Q: What does DD-RSH-CAM give for a tungsten-for-niobium substitution (W_{Nb}) in sulvanite-type Cu₃NbTe₄ (remark: further charges may be stable)?
A: The trap level Et − Ev (+1/0) is 0.96 eV, the trap depth Ec − Et (+1/0) is 0.67 eV, the trap level Et − Ev (0/−1) is 1.41 eV and the trap depth Ec − Et (0/−1) is 0.22 eV.

Q: What does HSE give for O on N's site in Ga2AlN3 (Imm2) (site 4d at 0 0.16 0.76)?
A: The trap level Et − Ev (+1/0) is 3.73 eV and the trap depth Ec − Et (+1/0) is 0.04 eV.

Task: estimate the r2SCAN with HSE06 band edges result for the beryllium self-interstitial (Beᵢ) in tetragonal K₂Na₄Be₂O₅ (P4₂/mnm, no. 136) (remark: further charges may be stable).
Answer: trap level Et − Ev (+2/+1) 2.92 eV, trap depth Ec − Et (+2/+1) 1.23 eV, trap level Et − Ev (+1/0) 3.89 eV and trap depth Ec − Et (+1/0) 0.26 eV

Task: estimate the r²SCAN result for Zr on Hf's site next to a vacancy of Hf in HfO2 (Pca21) (remark: Zr_Hf–v_Hf(0) has rearranged away from the named sites; the host may rearrange around Zr_Hf–v_Hf(0); the host may rearrange around Zr_Hf–v_Hf(-1); Zr_Hf–v_Hf can rearrange into a lower defect).
Answer: trap level Et − Ev (0/−1) 0.71 eV

Q: What does HSE give for a chlorine-for-sulfur substitution (Cl_{S}) in rhombohedral ordered Hf₀.₇₅Zr₀.₂₅S₂ (R3̄m, no. 166) (on the 6c site with fractional coordinates (0, 0, 0.25))?
A: The trap level Et − Ev (+1/0) is 1.68 eV and the trap depth Ec − Et (+1/0) is 0.02 eV.

Q: What does r2SCAN with HSE06 band edges give for Se on P's site in alpha-FeP4 (P21/c) (site 4e at 0.07 0.72 0.86) (remark: further charges may be stable)?
A: The trap level Et − Ev (+1/0) is 1.92 eV and the trap depth Ec − Et (+1/0) is 0.12 eV.

Q: What does HSE give for P vacancy in Ga4As3P (P-43m) (remark: further charges may be stable)?
A: The trap level Et − Ev (+3/+1) is 0.19 eV, the trap depth Ec − Et (+3/+1) is 1.48 eV, the trap level Et − Ev (+1/−1) is 0.84 eV, the trap depth Ec − Et (+1/−1) is 0.83 eV, the trap level Et − Ev (−1/−3) is 1.60 eV and the trap depth Ec − Et (−1/−3) is 0.07 eV.

Task: estimate the r2SCAN with HSE06 band edges result for Al on Ge's site in Zn2Ge2AsP3 (C2).
Answer: trap level Et − Ev (0/−1) 0.02 eV and trap depth Ec − Et (0/−1) 1.77 eV